a free-standing (011) film of 8 cation layers cut from polar orthorhombic (Pca21) Hf0.5Zr0.5O2 (polar axis c, Hf and Zr in alternate planes, with 3 × (O replaced by NH) on each face per 37 Å² cell) was studied in r2SCAN+rVV10 (remark: not checked against measurements; it may have no barrier to the lower form; only metastable), where its average nearest-neighbour bond length in cation plane 1 starting from the polarisation's positive face equals 2.150 angstrom, its average nearest-neighbour bond length in cation plane 2 starting from the polarisation's positive face equals 2.164 angstrom, its average nearest-neighbour bond length in cation plane 3 starting from the polarisation's positive face equals 2.163 angstrom, its average nearest-neighbour bond length in cation plane 4 starting from the polarisation's positive face equals 2.124 angstrom, its average nearest-neighbour bond length in cation plane 5 starting from the polarisation's positive face equals 2.125 angstrom and its average nearest-neighbour bond length in cation plane 6 starting from the polarisation's positive face equals 2.135 angstrom.